DFT results

With r2SCAN on HSE06 geometries, we obtain for N on Si's site next to Sn on Si's site in diamond cubic Si (Fd-3m) (charge 0, spin 1/2, about C3v symmetry, nucleus: Si with 4 Si at 2.34 to 2.36 Å, 3.94 Å from the atom with the most spin, mean of 3 alike) (remark: the isotropic part lacks core polarization) an A_iso(²⁹Si) of -19.9 MHz and an axial component b of the ²⁹Si hyperfine tensor (A∥ = a + 2b) of -2.28 MHz.